According to GW (G0W0@HSE06), Sr<sub>2</sub>GeS<sub>3</sub> [C2/c] (cell parameters taken from Sr<sub>2</sub>SnS<sub>3</sub>) has a calculated band gap E<sub>g</sub> of 3.57 eV.